Simulation summary

## rhombohedral ScF₃ (R-3c, No. 167)
PET-MAD-S 1.6 (machine-learned potential) results
formation energy: -4.28 eV/atom
expt.: ScF3 (Pm-3m): formation enthalpy -1629.2 kJ/mol, or -4.2214 eV/atom (298 K)

## fluorite-type PbO₂
MS1 results
formation energy: -0.70 eV/atom
expt.: PbO2 (tetragonal, P42/mnm): formation enthalpy -277.4 kJ/mol (298 K)

## PtSnS2Se2 (Pm), at 6 GPa
OFR2 results
remark: doubtful: the gap is so narrow that the bands may be crossed or inverted
calculated smallest direct gap: 0.381 eV

## Mg2Ti2Zr (I4/mmm)
HSE06 results
density of states within about 0.2 eV of the Fermi level: 0.681 states/eV per atom

## trigonal WNbS₂Se₂ (P3m1, No. 156)
rVV10 results
formation energy: -0.81 eV/atom

## Ba3In4O9 (R-3)
PBEsol results
volume: 15.3 Å³/atom

## tetragonal Ca₄AsSbO (I4mm, No. 107), (100) plane strained biaxially by +0.8%
GW (G0W0@PBE) results
calculated smallest direct gap: 2.451 eV

## alpha-PbO2-type GeO₂
MACE-MPA-0 (machine-learned potential) results
formation energy: -1.75 eV/atom
expt.: GeO2 (phase not stated): formation enthalpy -580 kJ/mol (298 K)

## tetragonal KCoO₂ (P4/nmm, No. 129)
r2SCAN results
remark: not the ground state
calculated band gap: 0.94 eV

## KNO3 (R3m), +1% biaxial strain in the (10-10) plane, other dimensions held
PBEsol results
remark: doubtful
hole mass (harmonic mean over directions): 3.502 m_e

## trigonal Nb₄CN₃ (P-3m1, No. 164)
r2SCAN results
volume: 10.8 Å³/atom

## Rb2PdH6 (Fm-3m)
LDA results
Poisson's ratio (Hill average): 0.313
longitudinal speed of sound in a polycrystal: 2.934 km/s
transverse speed of sound in a polycrystal: 1.531 km/s
elastic Debye temperature: 203.6 K

## rhombohedral Ti₂Sn₃C₅ (R3m, No. 160)
PBEsol results
elastic Debye temperature: 455.8 K

## HfV3N2 (Amm2)
PBEsol results
volume: 11.5 Å³/atom

## monoclinic MgZnHgO₃ (P2/m, No. 10), +2% [001] uniaxial strain, lateral dimensions fixed
rMS-RPBEl results
calculated smallest direct gap: 1.097 eV

## orthorhombic FeBr₄ (Cmmm, No. 65)
HSE06 results
magnetic moment: 0.00 μB/atom